Computed values

We ran r2SCAN+rVV10 on EtOH adsorbed on bare Co(0001) (coverage 1.19 per nm², intact) and found that its shortest bond from adsorbate O to surface Co is 2.12 angstrom and its largest change in C-O bond length on adsorption is 0.023 angstrom.